DFT-PBEsol predicts that a (010) slab of Ti2N2S (space group Cmc21, #36) (11.8 Å thin film) has an ionization energy of 5.40 eV. MACE-MPA-0 (machine-learned potential) gives an indium atom occupying a tin lattice site (In_Sn) in Sn3Ni10 (space group P63/m, #176) (site fraction 1/6) a substitution energy of 0.32 eV. DFT-PBEsol predicts that Fe substituting for V in zircon-type ScVO4 (space group I41/amd) (25% Fe) has a computed gap between filled and empty levels of 0.340 eV. DFT-PBEsol predicts that the (100) surface of SrRh2As2 (space group P21/c) (8.4 Å film) has a density of states within about 0.4 eV of the Fermi level of 0.446 states/eV per atom. DFT-HSE06 gives a silicon atom occupying a germanium lattice site (Si_Ge) in Hf2Ge (space group I4/mcm, #140) (site fraction 1/8) a density of states within about 0.4 eV of the Fermi level of 0.294 states/eV per atom. DFT-r2SCAN predicts that CsBrF2 (space group P63/mmc, #194) has a mean electron effective mass of 1.27 m_e. DFT-r2SCAN predicts that a (100) slab of AlRu2La2 (space group Immm, #71) (8.0 Å thin film) has a surface energy of 1.08 J/m2. DFT-HSE06 gives the (010) surface of MgLa2Pt2Al3 (space group Cm) (10.8 Å film) a density of states within about 0.2 eV of the Fermi level of 0.499 states/eV per atom. DFT-r2SCAN gives Ba3MnGe2O8 (space group P-3m1) a largest spin moment on one atom of 4.526 μB. rev-vdW-DF2 predicts that A15 NiV3 has a density of states within about 0.4 eV of the Fermi level of 1.339 states/eV per atom. DFT-HSE06 predicts that a (110) slab of Sb6S2Te7 (space group C2/m, #12) (8.2 Å thin film) has a computed band gap of 1.04 eV. mBEEF gives a neutral germanium-site vacancy (V_Ge) (site 3 of 4) in Ni4Pt4Ge5Si3 (space group Cm, #8) (32-atom supercell, referenced to the pure elements) (remark: doubtful: it includes the strain energy of another functional's geometry) a formation energy of 1.60 eV.